We ran DFT (PBE) on HfSiN2O [Cc] and found that its density is 5.415 g/cm³, its mean distance to the nearest neighbour is 1.734 Å, its lattice constant a is 10.09 Å, its lattice constant b is 5.675 Å, its lattice constant c is 5.373 Å and its β of the conventional cell is 91.46 °.